- Al_Hf defect in an MIM stack of orthorhombic Hf0.5Zr0.5O2 between TiN(111) electrodes with an excess of 5.6 O/nm², depth 3.1 Å in the orthorhombic Hf0.5Zr0.5O2 film, measured from the electrode's outer plane at interface 1, site with 7 O nearest neighbors, 6.3×10¹³ cm⁻²: r2SCAN meta-GGA (remark: one site in one model; not checked against measurements) formation energy at the electrode's Fermi level (against fcc Al and hcp Hf) 0.89 eV
- an N vacancy in a stack of amorphous HfO2 between TiN(001) electrodes with 5.2 more O per nm², in the electrode's outer plane at interface 1, at a site bonded to 1 Hf + 5 Ti, 8.6×10¹³ per cm²: LAK (remark: one site in one model; the defect moves or rebonds away from this site; not checked against measurements) formation energy at the electrode's Fermi level (against N2 molecules) 1.46 eV
- an O vacancy in a stack of amorphous SiO2 between Ru(0001) electrodes with 1.1 more O per nm², 1.8 Å from the electrode's outer plane at interface 2, at a site bonded to 2 Ru + 1 Si, 10.5×10¹³ per cm²: LAK (remark: one site in one model; not checked against measurements) formation energy at the electrode's Fermi level (against O2 molecules) 4.35 eV, scavenging energy to move this site's O into the electrode (negative if favourable) (between the electrode's inner atoms) 5.22 eV, energy to move this site's O to the nearer interface (negative if favourable) 1.48 eV
- interstitial Cl in a stack of monoclinic ZrO2(010) between TiN(001) electrodes with 5.5 extra O per nm², d = 2.3 Å from the electrode's outermost plane, interface 1, 9.2×10¹³ cm^-2: HSE06 hybrid DFT (remark: one site in one model; not checked against measurements) formation energy at the electrode's Fermi level (against Cl2 molecules) 0.44 eV